With r²SCAN, we obtain for K2NpO6 [C2/m] a net spin magnetic moment including spin–orbit interaction of 1.00 μB per formula unit. With r2SCAN+U, we obtain for V3Fr2O8 [P4bm] a net spin magnetic moment including spin–orbit interaction of 1.00 μB per formula unit. Calculations on Sn3Ni12Si [P4/mmm] with r²SCAN yield a net spin magnetic moment including spin–orbit interaction of 0.58 μB per formula unit. With r2SCAN+U, we obtain for U2Rb3Ge2O11 [P21/c] a net spin magnetic moment including spin–orbit interaction of 0.94 μB per formula unit. With r²SCAN, we obtain for CuPd14Sb [Amm2] a net spin magnetic moment including spin–orbit interaction of 1.77 μB per formula unit. With r²SCAN, we obtain for MnTl3O6 [R-3] a net spin magnetic moment including spin–orbit interaction of 0.80 μB per formula unit. Calculations on Pt2La6C [P21/c] with r²SCAN yield a net spin magnetic moment including spin–orbit interaction of 0.40 μB per formula unit. With r²SCAN, we obtain for SnAgLa2 [P4/mmm] a net spin magnetic moment including spin–orbit interaction of 0.47 μB per formula unit.